Simulation summary

Compound & Symmetry & System & Method & Remark & Result \\
\hline
AgMgAsO$_4$ & I$\bar{4}$, tetragonal & substitutional lithium on the magnesium site & hybrid DFT (HSE06) & further charges may be stable & transition level above valence band (0/-1) 0.66 eV; transition level below conduction band (0/-1) 2.86 eV \\
CaSn(BO$_3$)$_2$ & R$\bar{3}$, rhombohedral & calcium on the tin site & hybrid DFT (HSE06) & further charges may be stable & transition level above valence band (-1/-2) 1.68 eV; transition level below conduction band (-1/-2) 4.20 eV \\